PBEsol on HSE06 geometries predicts that interstitial Nb (Nbᵢ) in silicon-I (charge +1, spin 1, about C3v symmetry, nucleus: Si with 4 Si at 2.34 to 2.46 Å and 1 Nb at 2.81 Å, 2.81 Å from the atom with the most spin, mean of 3 alike) (remark: sensitive to the k-mesh; the isotropic part lacks core polarization) has an isotropic part of the ²⁹Si hyperfine tensor of 0.04 MHz and a ²⁹Si anisotropic hyperfine parameter b (with A∥ = a + 2b) of -1.48 MHz.

PBEsol on HSE06 geometries predicts that a pair made of interstitial O and a B atom occupying a C lattice site (Oᵢ–B_C) in 4H-silicon carbide (P6₃mc) (4H polytype, charge +2, spin 1/2, on the quasi-cubic site of C, about Cs symmetry, nucleus: Si with 4 C at 1.88 to 1.90 Å, 2.91 Å from the atom with the most spin) (remark: the isotropic part lacks core polarization) has an isotropic part of the ²⁹Si hyperfine tensor of 4.57 MHz and a ²⁹Si anisotropic hyperfine parameter b (with A∥ = a + 2b) of -2.35 MHz.

r2SCAN on HSE06 geometries predicts that a vanadium atom occupying a Si lattice site in low quartz (silicon dioxide) (charge 0, spin 1/2, about C2 symmetry, nucleus: Si with 4 O at 1.61 to 1.62 Å, 3.14 Å from the atom with the most spin, mean of 2 alike) (remark: the isotropic part lacks core polarization) has an isotropic part of the ²⁹Si hyperfine tensor of -17.2 MHz and a ²⁹Si anisotropic hyperfine parameter b (with A∥ = a + 2b) of -1.36 MHz.

HSE06 predicts that a Sb atom occupying a N lattice site (Sb_N) in β-silicon nitride (charge -3, spin 1/2, on the N site with 3 Si at a mean 1.74 Å, about C1 symmetry, nucleus: Si with 4 N at 1.71 to 1.82 Å, 2.69 Å from the atom with the most spin) (remark: this charge is never the stable one; the isotropic part lacks core polarization) has an isotropic part of the ²⁹Si hyperfine tensor of -7.76 MHz and a ²⁹Si anisotropic hyperfine parameter b (with A∥ = a + 2b) of -4.43 MHz.